Computed values

Crystal	Symmetry	Case	Method	Remark	Result
zinc(II) oxide	-	pair made of lithium at an interstitial site and a magnesium-on-zinc substitution, charge +1, Cs symmetry, local vibrational mode: the highest of 5	DFT-r2SCAN	its lab check passed, but had no case like this; may lie within the host's longitudinal optical band	harmonic vibrational wavenumber 595 1/cm; harmonic wavenumber ν̃ of the ⁶Li-labeled defect (⁶Li replacing ⁷Li) 616 1/cm
clean Mo(110)	-	band of the rock of CH3 bonded to N (the 3rd highest in wavenumber of 4 such; one mode per cell) at the reacting site before the step NMe2* → MeN=CH2* + H* (earlier: NMe2 is adsorbed alone), 1.1 nm² per periodic cell	r²SCAN+rVV10	such values missed their lab check in r2SCAN+rVV10	ω_harm 1072 1/cm; harmonic frequency with H replaced by D 826 1/cm
clean Ru(0001)	-	band of the symmetric C-H stretch of CH3 bonded to N (4 modes per cell) at the reacting site after the step Ti(NMe2)4 → Ti(NMe2)3* + NMe2*, 1.0 nm² per periodic cell	r²SCAN+rVV10	such values missed their lab check in r2SCAN+rVV10; the product may have lower forms	intensity-weighted mean harmonic frequency 2915 1/cm; anharmonic frequency (Morse estimate) 2781 1/cm; harmonic frequency with H replaced by D 2092 1/cm
clean Rh(111)	-	band of the C-H stretch of CH bonded to two C and Rh (the higher in wavenumber of 2 such; 4 modes per cell) at the reacting site after the step RuCp2 → Ru(C5H5)* + C5H5*, 1.0 nm² per periodic cell	DFT-PBEsol	such values missed their lab check in r2SCAN+rVV10; the product may have lower forms	intensity-weighted mean harmonic frequency 3090 1/cm
hydroxylated monoclinic HfO2(-111), with 2.3 terminal OH and 2.3 bridging OH per nm²	-	band of the twist of CH2 bonded to two C (mixed with the rock of CH3 bonded to C; one mode per cell) at the reacting site after the step O-H* + Ru(EtCp)(dmpd) → O-Ru(EtCp)* + Hdmpd (dmpd = 2,4-dimethylpentadienyl), 1.3 nm² cell	DFT-PBEsol	such values missed their lab check in r2SCAN+rVV10; the product may have lower forms	ω_harm 1235 1/cm
c-indium sesquioxide	-	lithium-on-indium substitution, charge 0, C2 symmetry, local vibrational mode: the 2nd highest of 3, in a phonon gap	DFT-r2SCAN	its lab check passed, but had no case like this; less sure, as it changed much in a smaller cell	harmonic vibrational wavenumber 282 1/cm
otherwise hydrogen-terminated Si(110) surface	-	band of the scissor of SiH2 bonded to Ge and Si (one mode per cell) at the reacting site after the step Si2H6(g) → Si2H5* + H* (at two bonded surface atoms (bare Si and bare Ge)), 1.3 nm² per periodic cell	rev-vdW-DF2	the product may have lower forms	ω_harm 881 1/cm
α-cristobalite SiO2(101) with 4.9 single silanols per nm²	-	band of the rock of CH3 bonded to N (mixed with the bend of NH bonded to C and Hf; the lower in wavenumber of 2 such; one mode per cell) at the reacting site after the step O-HfCl3* + MeNH2 → O-HfCl2(NHMe)* + HCl (earlier: HfCl4 binds at O-H and loses Cl as HCl), 1.6 nm² cell	DFT-PBEsol	such values missed their lab check in r2SCAN+rVV10; another conformer than in r2SCAN+rVV10; the product may have lower forms	ω_harm 1003 1/cm
bare amorphous InGaZnO4	-	band of the rock of CH3 bonded to Ga (2 modes per cell) at the reacting site after the step AlMe2* → AlMe* + Me* (earlier: AlMe3 monomer dissociates at its bond to Me), 1.2 nm² cell	r²SCAN+rVV10	such values missed their lab check in r2SCAN+rVV10; one small patch, and a learned potential made the glass; the product may have lower forms	intensity-weighted mean harmonic frequency 769 1/cm; harmonic frequency with H replaced by D 587 1/cm
clean Ir(111)	-	band of the antisymmetric C-H stretch of CH3 bonded to N (2 modes per cell) at the reacting site before the step SiMe3* → SiMe2* + Me* (earlier: SiMe3(NMe2) dissociates at its bond to NMe2), 1.0 nm² per periodic cell	DFT-PBEsol	such values missed their lab check in r2SCAN+rVV10	intensity-weighted mean harmonic frequency 2998 1/cm
CuAu-type In₀.₅Ga₀.₅As	-	pair made of hydrogen at an interstitial site and a tin-on-indium substitution, In and Ga in alternate (001) planes (the real alloy is mostly random), charge 0, Cs symmetry, local vibrational mode: the highest of 3, mainly a stretch of Sn-H	DFT-r2SCAN	-	harmonic vibrational wavenumber 1436 1/cm; ω_harm (64-site cell, 1 k-point) 1462 1/cm; harmonic frequency with the defect's H replaced by D 1018 1/cm
bixbyite yttrium(III) oxide	-	silicon-on-yttrium substitution, charge +2, C1 but nearly C2 symmetry, local vibrational mode: the highest of 4, mainly a stretch of O-Si	RPBE at r²SCAN's lattice	its lab check passed, but had no case like this	harmonic vibrational wavenumber 755 1/cm
2H-molybdenum(IV) sulfide	No. 194	pair made of hydrogen at an interstitial site and a rhenium-on-molybdenum substitution, 2H polytype, at the measured lattice, charge 0, Cs symmetry, local vibrational mode: the 2nd highest of 3, a bend or wag of H across its bond to S	DFT-PBEsol	-	harmonic vibrational wavenumber 779 1/cm
gallium(III) nitride	-	pair made of fluorine at an interstitial site and fluorine at an interstitial site, charge -2, Cs symmetry, local vibrational mode: the 2nd highest of 3 found about its light atoms, shared by the defect's F and F, in a phonon gap	RPBE at r²SCAN's lattice	its lab check passed, but had no case like this	ω_harm (72-site cell, 1 k-point) 415 1/cm
β-Si₃N₄(0001) covered with NH₂ (6.0 nm⁻²) and NH (6.0 nm⁻²)	-	band of the N-H stretch of weakly hydrogen-bonded NH2 bonded to Hf and Si (mixed with the antisymmetric N-H stretch of hydrogen-bonded NH2 bonded to Hf and Si; the higher in wavenumber of 2 such; one mode per cell) at the reacting site after the step N-H* + HfI4 → N-HfI3* + HI, 1.5 nm² per periodic cell	r²SCAN+rVV10	such values missed their lab check in r2SCAN+rVV10; the product may have lower forms	ω_harm 3491 1/cm
clean Cu(100)	-	band of the umbrella of CH3 bonded to Si (3 modes per cell) at the reacting site after the step SiMe3(NMe2) → SiMe3* + NMe2*, 1.0 nm² per periodic cell	rev-vdW-DF2	such values missed their lab check in r2SCAN+rVV10; the product may have lower forms	intensity-weighted mean harmonic frequency 1219 1/cm
A-lanthanum(III) oxide	-	pair made of an oxygen self-interstitial and an yttrium-on-lanthanum substitution, charge -2, at a 4-fold site of O, C1 symmetry, local vibrational mode: the only one, mostly of atoms other than the defect's O	HSE06 at r²SCAN's lattice	its lab check passed, but had no case like this; the structure may be metastable in r2SCAN	harmonic vibrational wavenumber 594 1/cm
hydroxylated α-Al₂O₃(0001) slab bearing 15.3 bridging OH per square nanometer of surface	-	band of the torsion of CH3 bonded to Si (mixed with the skeletal bend at OH bonded to two Al; skeletal bend at Al bonded to six O; 4 modes per cell) at the reacting site before the step O-SiMe3* + AlMe3 → O-AlMe2* + SiMe4 (earlier: SiMe3(NMe2) binds at O-H and loses NMe2 as HNMe2), 1.4 nm² per periodic cell	DFT-PBEsol	such values missed their lab check in r2SCAN+rVV10; less sure, as it couples to atoms that were held	intensity-weighted mean harmonic frequency 329 1/cm
α-quartz germanium oxide	-	pair made of hydrogen at an interstitial site and an aluminum-on-germanium substitution, charge 0, C1 symmetry, local vibrational mode: the highest of 6, mainly a stretch of O-H	PBEsol at r²SCAN's lattice	-	harmonic vibrational wavenumber 3178 1/cm
4H-SiC	P63mc	Ti on Si's site next to interstitial F, 4H polytype, charge +1, nearly C3v symmetry, local vibrational mode: the only one, mainly a stretch of C-F	PBEsol at r²SCAN's lattice	may lie within the host's longitudinal optical band	harmonic vibrational wavenumber 965 1/cm
cubic boron monoarsenide	-	hydrogen at an interstitial site, charge -1, C3v symmetry, local vibrational mode: the 4th highest of 4, mostly of atoms other than the defect's H, in a phonon gap	DFT-r2SCAN	its lab check passed, but had no case like this	harmonic vibrational wavenumber 381 1/cm; harmonic frequency with the defect's H replaced by D 372 1/cm; ω_harm (¹¹B → ¹⁰B at one B site 1.20 Å from the defect H) 397 1/cm
magnesia	-	pair made of a boron-on-magnesium substitution and an aluminum-on-magnesium substitution, charge +1, Cs symmetry, local vibrational mode: the 2nd highest of 3	PBEsol at r²SCAN's lattice	its lab check passed, but had no case like this	harmonic vibrational wavenumber 799 1/cm
wurtzite AlN	P63mc	B on Al's site next to Ga on Al's site, charge +1, C1 symmetry, local vibrational mode: the highest of 2	PBEsol at r²SCAN's lattice	-	harmonic vibrational wavenumber 965 1/cm
gallium(III) arsenide	-	pair made of a beryllium-on-gallium substitution and an arsenic antisite on the gallium site, charge 0, Cs symmetry, local vibrational mode: the 3rd highest of 3	HSE06 at r²SCAN's lattice	-	ω_harm (64-site cell, 1 k-point) 478 1/cm